Simulation summary

compound, system, method, remark, net Cu growth per cycle (200 °C) [atoms/nm²]
thermal (non-plasma) ALD of Cu on Cu(111): Cu(P(CH3)3)(acac) followed by HCHO, "doses: 10 Pa for 2 s then 100 Pa for 10 s, with 5 s purges, acac: acetylacetonate", a mean-field microkinetic model on optB88-vdW//rev-vdW-DF2 (worse than guessing on published processes), "this model missed its lab check; the model has no sink for the precursor's carbon, so any that stays limits growth; self-limited growth, with solid C favoured; not yet steady; growth that counts as self-limited may still rise with the dose", 1.9